Simulation summary

Crystal  Space group  Case  Method  Remark  Result  measured
La3NTeSe  P21/m, No. 11  (110) surface plane, film thickness 7.6 Å  LDA  -  work function φ 2.9 eV  -
Al2RhRu2Ta  P4mm, No. 99  neutral Rh antisite on the Ru site (Rh_Ru) (site 2 of 4), 48-atom supercell, elemental reference states  r²SCAN+SOC  doubtful: it includes the strain energy of another functional's geometry  ΔEf -0.3 eV  -
Hg2SSe  I-42d  (110) surface, 12.7 Å film  TASK  -  computed E_gap 1.0 eV  -
Cu2ErSi2  I4/mmm, No. 139  -  PBEsol  -  mean atomic volume 15 Å³/atom  -
rutile-type SiO2  -  (001) surface plane, film thickness 9.4 Å  r²SCAN+D3(BJ)  -  ionisation energy 7.0 eV  SiO2 (amorphous): ionisation energy 9.4 eV
Ba2H3I  P-3m1  neutral F interstitial, 24-atom cell  LDA  -  computed largest Eg near the Fermi energy 1.367 eV; computed E_LUMO − E_HOMO 0.105 eV  -
Mn2FeNi  I-4m2  -  HSE06  -  density of states N(E) averaged over approximately EF ± 0.2 eV 0.273 states/eV per atom; spin polarization P close to the Fermi level -24.76 %; maximum local spin moment 3.648 μB  -
rhombohedral SnCdO3  -  vanadium-on-Sn substitution, 1 in every 8 substituted  HSE06  doubtful: it includes the strain energy of another functional's geometry  substitution energy E_sub -2.4 eV  -
PbB4O7  Pmn21, No. 31  Ga-on-Pb substitution (Ga_Pb), 1 in every 4 substituted  r2SCAN  -  total magnetization of the cell 1 μB; maximum local spin moment 0.267 μB  -
AcAt3  P63/m  (0001) surface, 12.3 Å film  sX-LDA  -  conduction band minimum below the vacuum level 3.4 eV  -
MgHf2C  R-3m  (11-20) surface, 9.8 Å film  HSE06  -  computed E_gap 0.0 eV  -
Sb3Te2  R-3m, No. 166  neutral Te vacancy (V_Te), tellurium-rich, 65 atoms/cell  LDA  doubtful: it includes the strain energy of another functional's geometry  ΔEf 0.6 eV  -
MnCuCs2I3Cl3  Fmm2, No. 42  -  r²SCAN+rVV10  -  mean atomic volume 32 Å³/atom  -
GaPd2Mn  I4/mmm, No. 139  -  r2SCAN  -  net spin moment 1.1 μB per atom  -
Bi4SrBaS12  C2/m, No. 12  -  SG4  doubtful: it includes the strain energy of another functional's geometry  energy of mixing ΔE_mix (reference states: BaBi2S6 and SrBi2S6, both in space group P-31m) 2.632 meV/atom  -
ε-FeSi  P213, No. 198  Sc-on-Fe substitution (Sc_Fe), 1 in every 32 substituted  PBEsol  -  total magnetization of the cell 1.001 μB; maximum local spin moment 0.151 μB  -
ZnHg2O3  Cmc21, No. 36  (100) surface plane, film thickness 10.5 Å  EV93  -  conduction band minimum below the vacuum level 4.0 eV  -
AuPd3Cr  C2/c, No. 15  (001) surface plane, film thickness 9.0 Å  r2SCAN  not the ground state  net spin moment 0.8 μB per atom  -
Pt12HfSc3  P4/mmm, No. 123  neutral Pt vacancy (V_Pt) (site 1 of 5), cell size N_atoms = 32  PBEsol  -  density of states N(E) averaged over approximately EF ± 0.4 eV 0.540 states/eV per atom  -
Rb2Sb2Al2O7  P-3m1, No. 164  (10-11) surface plane, film thickness 12.7 Å  HSE06  -  conduction band minimum below the vacuum level 2.3 eV  -
BiAlO4  Cmmm, No. 65  (100) surface plane, film thickness 9.7 Å  vdW-DF3-opt2  -  work function φ 7.1 eV  -
BiCa2Na3O6  Fddd, No. 70  (001) surface plane, film thickness 14.9 Å  LAK  -  computed minimum direct band gap 2.156 eV  -
Ag2Cr2SiS6  C2/m  -  r²SCAN+rVV10  not the ground state  hole conductivity effective mass (directional harmonic mean) 1.195 m_e; maximum local spin moment 2.851 μB  -
Zn2Cd2S3Se  R3m, No. 160  (11-20) surface plane, film thickness 8.0 Å  PBEsol  -  computed minimum direct band gap 1.801 eV  -